Q: What does r2SCAN meta-GGA give for Sn-site Cr (Cr_Sn) in A15 SnV₃ [#223] (1 in 8)?
A: The a-axis lattice constant is 4.905 Å, the avg. dopant–NN distance (12 neighbors) is 2.629 Å and the ΔV_atom/V_atom is -1.791 %.

Task: estimate the HSE06 hybrid DFT result for CrZrGe(101̄0) [#189] (17.5 Å film) (remark: doubtful).
Answer: E_vac − EF 3.70 eV

Q: What does PET-MAD-S 1.6 (machine-learned potential) give for Se-site As (AsSe) (site 1 of 2) in a sheet of ReSeTe (1 in 12)?
A: The ΔE_sub is 0.61 eV.

Q: What does HISS give for PtGdSi(1 1 0) [#109] (7.2 Å film) (remark: doubtful: it includes the strain energy of another functional's geometry)?
A: The surface formation energy is 1.41 J/m2.

Q: What does r2SCAN meta-GGA give for In-site Mg (MgIn) (site 2 of 2) in AlIn₄Sb₅ [#22] (1 in 12)?
A: The ΔE_sub is 0.20 eV.

Task: estimate the GGA-PBEsol result for the (101) surface of Ti3Bi [I4/mcm] (11.8 Å film).
Answer: surface formation energy 1.50 J/m2

Q: What does DFT-LDA give for SnGeIn₄Te₈ [#10]?
A: The mean density of states in a window of roughly ±0.4 eV centred on EF is 0.306 states/eV per atom.

Q: What does GGA-PBEsol give for neutral Sb on the In site (SbIn) (site 5 of 6) in GaIn₆Sb₇ [#1] (28-atom cell)?
A: The average outward displacement of the defect's nearest neighbors is 0.115 Å and the maximum displacement of a host atom from its unrelaxed position is 0.148 Å.

Q: What does r2SCAN meta-GGA give for Ni substituting for Ir in MoIr3 [P63/mmc] (1 in 18)?
A: The mean density of states in a window of roughly ±0.4 eV centred on EF is 0.644 states/eV per atom.

In the lab, Fe2O3 (phase not stated) shows a saturation moment per atom of 0.48 μB (saturation moment at 0 K, printed per Fe atom, ferromagnetic form).
Q: What does HSE06 hybrid DFT give for Rh2O3(II)-type ferric oxide?
A: The magnetization M is 2.00 μ_B/atom.

Task: estimate the r2SCAN meta-GGA result for the (010) surface of FeCoPt2 [Cm] (8.0 Å film).
Answer: magnetization M 1.49 μ_B/atom

Q: What does HSE06 hybrid DFT give for the (0 0 1) surface of rubidium perrhenate (RbReO₄) [#88] (9.7 Å film)?
A: The calculated smallest direct gap is 6.006 eV.